the reaction Ru(CH3)Cp(CO)2* → Ru(cyclo[CCHCHCHCH])(CH3)(CO)2* + H* on Ru(0001) precovered with 7.5 NH per nm² (1.59 nm² cell) was studied in rev-vdW-DF2 (remark: the layer has a lower arrangement that the search missed), where its C-H distance in the transition state (breaking bond) equals 1.48 Å, its magnitude of the transition state's imaginary frequency (rigid slab) equals 808 cm-1, its net Bader charge on the adsorbate in the transition state equals -1.21 e and its zero-point correction to the forward barrier equals -0.15 eV.
Within rev-vdW-DF2, the reaction CH3CH2CH2N(CH3)CH3* → CH3CHCH2N(CH3)CH3* + H* on Al/Cu-terminated θ-CuAl2(101) is found to have a C-H distance in the transition state (breaking bond) of 1.61 Å, a magnitude of the transition state's imaginary frequency (rigid slab) of 889 cm-1, a net Bader charge on the adsorbate in the transition state of -0.59 e and a zero-point correction to the forward barrier of -0.18 eV.
the reaction IrCp(CO)2* → Ir(cyclo[CCHCHCHCH])(CO)2* + H* on Ir(111) precovered with 3.7 NH per nm² (1.61 nm² cell) was studied in rev-vdW-DF2 (remark: the layer has a lower arrangement that the search missed; the layer rearranges into a higher form than its reference, and a lower one may exist; the search may have missed a lower arrangement of the layer), where its C-H distance in the transition state (breaking bond) equals 1.46 Å, its magnitude of the transition state's imaginary frequency (rigid slab) equals 719 cm-1, its net Bader charge on the adsorbate in the transition state equals -0.35 e and its zero-point correction to the forward barrier equals -0.14 eV.
the reaction MoO2(acac)2* → MoO2(CH3C(O)CC(CH3)O)(acac)* + H* on Mo(110) precovered with 1.1 acac per nm² (1.75 nm² cell, acac: acetylacetonate) was studied in rev-vdW-DF2 (remark: the barrier may be far too high, as the path may not begin at the reactant's lowest pose; the search may have missed a lower arrangement of the layer), where its C-H distance in the transition state (breaking bond) equals 1.56 Å, its magnitude of the transition state's imaginary frequency (rigid slab) equals 1119 cm-1, its net Bader charge on the adsorbate in the transition state equals -2.90 e and its zero-point correction to the forward barrier equals -0.14 eV.